Computed values

(112̄0) rhombohedral Al₄C₃ surface, 8.3 Å film; HSE06+D3(BJ); EA: 3.54 eV
(1 1 0) rutile HfO₂ surface, 13.8 Å film; revPBE; EA: 3.37 eV [experiment: HfO2 (phase not stated): electron affinity 2.7 eV]
HfSnSe₄ in C2/m, No. 12, isolated sheet, 1 layer; PBE+D3(BJ); EA: 5.16 eV
(0 0 1) ordered Zr₀.₅Ti₀.₅O₂ surface in C2/m, No. 12, 7.2 Å film; DFT (LDA); EA: 3.40 eV